Computed values

With HSE, we obtain for a (110)-oriented tetragonal CuPt5Co4 surface (No. 123) (7.6 Å film) a near-Fermi-level density of states (DOS, window half-width ≈ 0.2 eV) of 0.315 states/eV per atom, a spin polarization around the Fermi energy of -26.77 % and a max. atomic spin moment ms of 2.560 μ_B.
With PET-OMat-S (machine-learned potential), we obtain for monoclinic Ta2TiTe4 (No. 12) an average volume per atom of 24 Å3/atom.